Calculated properties

compound & space group & system & method & result & lab value \\
\hline
Mo$_2$Nb$_3$GdH$_4$ & P4/mmm, no. 123 & - & r2SCAN meta-GGA & cell volume per atom 12 A^3/atom & - \\
chromium germanium carbide MAX phase & - & - & DFT (PBE) & theoretical energy band gap 0.0 eV & band gap = 0 eV (Cr2AlC type, a metal, no gap) \\
ZrV3P2 & Pmn21 & no spin & r2SCAN meta-GGA & incompressibility 198 GPa & - \\
Hg2I3Br & Pmm2 & - & r²SCAN+D3 & cell volume per atom 39 A^3/atom & - \\